DFT results

formula; symmetry; case; functional; remark; result
ZnBe₃S₂Se₂; No. 160; (0001) biaxial strain, ε = -3%; r2SCAN; -; static relative permittivity 7.7
CaSbAsO₆; No. 149; -; rev-vdW-DF2; doubtful: it includes the strain energy of another functional's geometry; formation energy -1.98 eV per atom